Calculated properties

With a collision-limit estimate on CCSD(T)//PBE0-D3(BJ), we obtain for the gas-phase reaction CF3Cl → CF3 + Cl (remark: not checked against measurements) a maximum possible log10 k∞ at 200 °C, k∞ in s⁻¹ of -22.0, a maximum possible log10 k∞ at 300 °C, k∞ in s⁻¹ of -15.1 and a maximum possible log10 k∞ at 400 °C, k∞ in s⁻¹ of -10.3.

Calculations on the gas-phase reaction In(OH) → In + OH with a collision-limit estimate on CCSD(T)//PBE0-D3(BJ) (remark: not checked against measurements; spin-orbit coupling is treated only roughly) yield a maximum possible log10 k∞ at 200 °C, k∞ in s⁻¹ of -27.8, a maximum possible log10 k∞ at 300 °C, k∞ in s⁻¹ of -20.3 and a maximum possible log10 k∞ at 400 °C, k∞ in s⁻¹ of -15.0.

With a collision-limit estimate on CCSD(T)//PBE0-D3(BJ), we obtain for the gas-phase reaction SnF(OH)3 → Sn(OH)3 + F (remark: not checked against measurements) a maximum possible log10 k∞ at 200 °C, k∞ in s⁻¹ of -35.5, a maximum possible log10 k∞ at 300 °C, k∞ in s⁻¹ of -26.4 and a maximum possible log10 k∞ at 400 °C, k∞ in s⁻¹ of -20.0.

With a collision-limit estimate on ωB97M-V//PBE0-D3(BJ), we obtain for the gas-phase reaction HfCp(NEtMe)3 → HfCp(NEtMe)2 + NEtMe (remark: not checked against measurements) a maximum possible log10 k∞ at 200 °C, k∞ in s⁻¹ of -20.8, a maximum possible log10 k∞ at 300 °C, k∞ in s⁻¹ of -13.6 and a maximum possible log10 k∞ at 400 °C, k∞ in s⁻¹ of -8.5.

Calculations on the gas-phase reaction BMe(OH)2 → B(OH)2 + Me with a collision-limit estimate on r2SCAN-D4//PBE0-D3(BJ) (remark: not checked against measurements) yield a maximum possible log10 k∞ at 200 °C, k∞ in s⁻¹ of -27.0, a maximum possible log10 k∞ at 300 °C, k∞ in s⁻¹ of -19.1 and a maximum possible log10 k∞ at 400 °C, k∞ in s⁻¹ of -13.6.

Calculations on the gas-phase reaction Nb(NtBu)Me3 → Nb(NtBu)Me2 + Me with a collision-limit estimate on ωB97M-V//PBE0-D3(BJ) (remark: not checked against measurements) yield a maximum possible log10 k∞ at 200 °C, k∞ in s⁻¹ of -15.1, a maximum possible log10 k∞ at 300 °C, k∞ in s⁻¹ of -9.2 and a maximum possible log10 k∞ at 400 °C, k∞ in s⁻¹ of -5.1.

Calculations on the gas-phase reaction ZnCl(NHtBu) → ZnCl + NHtBu with a collision-limit estimate on r2SCAN-D4//PBE0-D3(BJ) (remark: not checked against measurements) yield a maximum possible log10 k∞ at 200 °C, k∞ in s⁻¹ of -14.6, a maximum possible log10 k∞ at 300 °C, k∞ in s⁻¹ of -8.8 and a maximum possible log10 k∞ at 400 °C, k∞ in s⁻¹ of -4.7.

With a collision-limit estimate on ωB97M(2)//PBE0-D3(BJ), we obtain for the gas-phase reaction SnCl3Br → SnCl3 + Br (remark: not checked against measurements) a maximum possible log10 k∞ at 200 °C, k∞ in s⁻¹ of -16.2, a maximum possible log10 k∞ at 300 °C, k∞ in s⁻¹ of -10.4 and a maximum possible log10 k∞ at 400 °C, k∞ in s⁻¹ of -6.4.

Calculations on the gas-phase reaction AlH2(OEt) → AlH(OEt) + H with a collision-limit estimate on ωB97M-V//PBE0-D3(BJ) (remark: not checked against measurements) yield a maximum possible log10 k∞ at 200 °C, k∞ in s⁻¹ of -23.0, a maximum possible log10 k∞ at 300 °C, k∞ in s⁻¹ of -16.1 and a maximum possible log10 k∞ at 400 °C, k∞ in s⁻¹ of -11.2.

With a collision-limit estimate on PBE0-D3(BJ), we obtain for the gas-phase reaction HfCl4(PH3) → HfCl4 + PH3 (remark: not checked against measurements) a maximum possible log10 k∞ at 200 °C, k∞ in s⁻¹ of 11.9 and a maximum possible log10 k∞ at 300 °C, k∞ in s⁻¹ of 12.8.

Calculations on the gas-phase reaction Hf(OMe)4(NHMe2) → Hf(OMe)4 + HNMe2 with a collision-limit estimate on ωB97M-V//PBE0-D3(BJ) (remark: not checked against measurements) yield a maximum possible log10 k∞ at 200 °C, k∞ in s⁻¹ of 9.5, a maximum possible log10 k∞ at 300 °C, k∞ in s⁻¹ of 10.9 and a maximum possible log10 k∞ at 400 °C, k∞ in s⁻¹ of 11.9.

Calculations on the gas-phase reaction SiI4 → SiI3 + I with a collision-limit estimate on ωB97M-V//PBE0-D3(BJ) (remark: not checked against measurements) yield a maximum possible log10 k∞ at 200 °C, k∞ in s⁻¹ of -11.2, a maximum possible log10 k∞ at 300 °C, k∞ in s⁻¹ of -6.2 and a maximum possible log10 k∞ at 400 °C, k∞ in s⁻¹ of -2.6.

With a collision-limit estimate on ωB97M(2)//PBE0-D3(BJ), we obtain for the gas-phase reaction SnCl3(StBu) → SnCl3 + StBu (remark: not checked against measurements) a maximum possible log10 k∞ at 200 °C, k∞ in s⁻¹ of -11.9, a maximum possible log10 k∞ at 300 °C, k∞ in s⁻¹ of -6.4 and a maximum possible log10 k∞ at 400 °C, k∞ in s⁻¹ of -2.5.

With a collision-limit estimate on ωB97M(2)//PBE0-D3(BJ), we obtain for the gas-phase reaction AlH3(py) → AlH3 + pyridine (py: pyridine) (remark: not checked against measurements) a maximum possible log10 k∞ at 200 °C, k∞ in s⁻¹ of 2.7, a maximum possible log10 k∞ at 300 °C, k∞ in s⁻¹ of 5.1 and a maximum possible log10 k∞ at 400 °C, k∞ in s⁻¹ of 6.8.

With a collision-limit estimate on ωB97M(2)//PBE0-D3(BJ), we obtain for the gas-phase reaction Ru(CO)4(PF3) → Ru(CO)3(PF3) + CO (remark: not checked against measurements) a maximum possible log10 k∞ at 200 °C, k∞ in s⁻¹ of 1.3, a maximum possible log10 k∞ at 300 °C, k∞ in s⁻¹ of 4.1 and a maximum possible log10 k∞ at 400 °C, k∞ in s⁻¹ of 6.1.

With a collision-limit estimate on ωB97M-V//PBE0-D3(BJ), we obtain for the gas-phase reaction Zr(nPr)(NMe2)3 → Zr(NMe2)3 + nPr (remark: not checked against measurements) a maximum possible log10 k∞ at 200 °C, k∞ in s⁻¹ of -12.6, a maximum possible log10 k∞ at 300 °C, k∞ in s⁻¹ of -6.9 and a maximum possible log10 k∞ at 400 °C, k∞ in s⁻¹ of -2.9.

Calculations on the gas-phase reaction [Sb(OH)3]2 → 2 Sb(OH)3 with a collision-limit estimate on ωB97M-V//PBE0-D3(BJ) (remark: not checked against measurements) yield a maximum possible log10 k∞ at 200 °C, k∞ in s⁻¹ of 12.9.

With a collision-limit estimate on ωB97M-V//PBE0-D3(BJ), we obtain for the gas-phase reaction [Al(NEt2)3]2 → 2 Al(NEt2)3 (remark: not checked against measurements) a maximum possible log10 k∞ at 200 °C, k∞ in s⁻¹ of 1.3, a maximum possible log10 k∞ at 300 °C, k∞ in s⁻¹ of 4.9 and a maximum possible log10 k∞ at 400 °C, k∞ in s⁻¹ of 7.4.

Calculations on the gas-phase reaction Hf(iPr)4 → Hf(iPr)3 + iPr with a collision-limit estimate on PBE0-D3(BJ) (remark: not checked against measurements) yield a maximum possible log10 k∞ at 200 °C, k∞ in s⁻¹ of -11.4, a maximum possible log10 k∞ at 300 °C, k∞ in s⁻¹ of -5.8 and a maximum possible log10 k∞ at 400 °C, k∞ in s⁻¹ of -1.9.

Calculations on the gas-phase reaction AlH2I → AlHI + H with a collision-limit estimate on r2SCAN-D4//PBE0-D3(BJ) (remark: not checked against measurements) yield a maximum possible log10 k∞ at 200 °C, k∞ in s⁻¹ of -19.2, a maximum possible log10 k∞ at 300 °C, k∞ in s⁻¹ of -12.9 and a maximum possible log10 k∞ at 400 °C, k∞ in s⁻¹ of -8.5.

Calculations on the gas-phase reaction CFCl3 → CCl3 + F with a collision-limit estimate on CCSD(T)//PBE0-D3(BJ) (remark: not checked against measurements) yield a maximum possible log10 k∞ at 200 °C, k∞ in s⁻¹ of -30.2, a maximum possible log10 k∞ at 300 °C, k∞ in s⁻¹ of -21.9 and a maximum possible log10 k∞ at 400 °C, k∞ in s⁻¹ of -16.0.

With a collision-limit estimate on PBE0-D3(BJ), we obtain for the gas-phase reaction CuCl(SMe2) → CuCl + Me2S (remark: not checked against measurements) a maximum possible log10 k∞ at 200 °C, k∞ in s⁻¹ of -1.8, a maximum possible log10 k∞ at 300 °C, k∞ in s⁻¹ of 1.5 and a maximum possible log10 k∞ at 400 °C, k∞ in s⁻¹ of 3.8.

Calculations on the gas-phase reaction Cu(acac)(CNMe) → Cu(acac) + CNMe (CNMe: methyl isocyanide, acac: acetylacetonato) with a collision-limit estimate on ωB97M(2)//PBE0-D3(BJ) (remark: not checked against measurements) yield a maximum possible log10 k∞ at 200 °C, k∞ in s⁻¹ of -3.5, a maximum possible log10 k∞ at 300 °C, k∞ in s⁻¹ of 0.3 and a maximum possible log10 k∞ at 400 °C, k∞ in s⁻¹ of 2.9.

With a collision-limit estimate on ωB97M-V//PBE0-D3(BJ), we obtain for the gas-phase reaction RhCp(chd) → Rh(chd) + Cp (chd: 1,3-cyclohexadiene) (remark: not checked against measurements; unsure, as CCSD(T) disagrees; a structure keeps a stray imaginary mode) a maximum possible log10 k∞ at 200 °C, k∞ in s⁻¹ of -27.0, a maximum possible log10 k∞ at 300 °C, k∞ in s⁻¹ of -18.7 and a maximum possible log10 k∞ at 400 °C, k∞ in s⁻¹ of -12.8.

With a collision-limit estimate on ωB97M-V//PBE0-D3(BJ), we obtain for the gas-phase reaction Os(PF3)3 → Os(PF3)2 + PF3 (remark: not checked against measurements; a ground state's spin is unsure) a maximum possible log10 k∞ at 200 °C, k∞ in s⁻¹ of -3.5, a maximum possible log10 k∞ at 300 °C, k∞ in s⁻¹ of 0.4 and a maximum possible log10 k∞ at 400 °C, k∞ in s⁻¹ of 3.1.

Calculations on the gas-phase reaction TiCl3(Me-amd) → TiCl3 + Me-amd (Me-amd: N,N'-dimethylacetamidinato) with a collision-limit estimate on CCSD(T)//PBE0-D3(BJ) (remark: not checked against measurements; the program warned about an electronic state) yield a maximum possible log10 k∞ at 200 °C, k∞ in s⁻¹ of -23.0, a maximum possible log10 k∞ at 300 °C, k∞ in s⁻¹ of -15.6 and a maximum possible log10 k∞ at 400 °C, k∞ in s⁻¹ of -10.5.

With a collision-limit estimate on ωB97M(2)//PBE0-D3(BJ), we obtain for the gas-phase reaction SnMe3(CF3) → SnMe2(CF3) + Me (remark: not checked against measurements) a maximum possible log10 k∞ at 200 °C, k∞ in s⁻¹ of -14.4, a maximum possible log10 k∞ at 300 °C, k∞ in s⁻¹ of -8.6 and a maximum possible log10 k∞ at 400 °C, k∞ in s⁻¹ of -4.6.

Calculations on the gas-phase reaction Si(NMe2)3(acac) → Si(NMe2)3 + acac (acac: acetylacetonato) with a collision-limit estimate on PBE0-D3(BJ) (remark: not checked against measurements) yield a maximum possible log10 k∞ at 200 °C, k∞ in s⁻¹ of -23.5, a maximum possible log10 k∞ at 300 °C, k∞ in s⁻¹ of -15.7 and a maximum possible log10 k∞ at 400 °C, k∞ in s⁻¹ of -10.2.

With a collision-limit estimate on ωB97M-V//PBE0-D3(BJ), we obtain for the gas-phase reaction Ti(OEt)4 → Ti(OEt)3 + OEt (remark: not checked against measurements; unsure, as CCSD(T) disagrees) a maximum possible log10 k∞ at 200 °C, k∞ in s⁻¹ of -20.4, a maximum possible log10 k∞ at 300 °C, k∞ in s⁻¹ of -13.1 and a maximum possible log10 k∞ at 400 °C, k∞ in s⁻¹ of -7.9.

Calculations on the gas-phase reaction TiF3Cl → TiF3 + Cl with a collision-limit estimate on r2SCAN-D4//PBE0-D3(BJ) (remark: not checked against measurements) yield a maximum possible log10 k∞ at 200 °C, k∞ in s⁻¹ of -30.1, a maximum possible log10 k∞ at 300 °C, k∞ in s⁻¹ of -22.0 and a maximum possible log10 k∞ at 400 °C, k∞ in s⁻¹ of -16.2.

With a collision-limit estimate on ωB97M(2)//PBE0-D3(BJ), we obtain for the gas-phase reaction SnMe3(dmae) → SnMe3 + dmae (dmae: 2-dimethylaminoethoxo) (remark: not checked against measurements) a maximum possible log10 k∞ at 200 °C, k∞ in s⁻¹ of -19.5, a maximum possible log10 k∞ at 300 °C, k∞ in s⁻¹ of -12.6 and a maximum possible log10 k∞ at 400 °C, k∞ in s⁻¹ of -7.7.

Calculations on the gas-phase reaction [Lu(NH2)3]2 → 2 Lu(NH2)3 with a collision-limit estimate on r2SCAN-D4//PBE0-D3(BJ) (remark: not checked against measurements) yield a maximum possible log10 k∞ at 200 °C, k∞ in s⁻¹ of -10.4, a maximum possible log10 k∞ at 300 °C, k∞ in s⁻¹ of -5.1 and a maximum possible log10 k∞ at 400 °C, k∞ in s⁻¹ of -1.3.